Calculated properties

r²SCAN gives CaGdSeS [P4mm] (remark: not the ground state) a volume of 23.7 Å³/atom.
Experimentally, Cu2ZnSnSe4 (I-4) has a formation enthalpy of -391.91 kJ/mol (298 K, calorimetry from elements). SevenNet-0 (machine-learned potential) predicts that stannite-type Cu2ZnSnSe4 has a formation energy of -0.41 eV/atom.